First-principles data

AM05 run on Zr₆GeSb₂ (space group P-62m), 42% unlike-species pairs, P-62m ordering (remark: doubtful: it includes the strain energy of another functional's geometry) finished: E − E(P-62m order, 50% unlike pairs) = 77.23 meV/atom